Calculations on an Y_La-V_O pair in hexagonal La2O3 (charge +1, spin 1/2, on the O site with 6 La at a mean 2.73 Å, about Cs symmetry, nucleus: La with 7 O at 2.35 to 2.78 Å, 6.14 Å from the atom with the most spin, mean of 2 alike) with HSE06 (remark: the isotropic part lacks core polarization) yield a smallest-magnitude principal value of the ¹³⁹La hyperfine tensor of 11.7 MHz, a lanthanum-139 principal hyperfine constant A2 (second largest in magnitude) of 11.8 MHz and an eigenvalue of the ¹³⁹La hyperfine interaction tensor with the largest absolute value of 12.4 MHz.